Q: What does r2SCAN+rVV10 give for the TiN(001)/AlPO4(10−12) interface?
A: The interfacial distance is 2.18 Å.

Q: What does r2SCAN+rVV10 with HSE06 band edges give for hexagonal WS2(0001) contacted by bcc W(110) (remark: this method failed a lab check: a barrier's change between two metals on one substrate)?
A: The Schottky barrier height for electrons is 0.60 eV and the Schottky barrier height for holes is 0.90 eV.